First-principles data

crystal	symmetry	method	remark	result
Cu2Ir13O30	No. 6	r2SCAN	the magnetic order is undecided	magnetic moment 0.0 μB/atom
Zn2GeTe4(101) slab	No. 121	r2SCAN+rVV10	-	surface energy per unit area 0.4 J m⁻²